| formula | theory | remark | surface reaction energy ΔE, each adsorbate in its own cell [eV] |
|---|---|---|---|
| reaction AlH(N(CH3)2)2* → AlH(N(CH3)2)* + N(CH3)2* on Al/Sc-terminated Al3Sc(111) | RPBE//rev-vdW-DF2 | this method puts whole depositions too far uphill | 0.37 |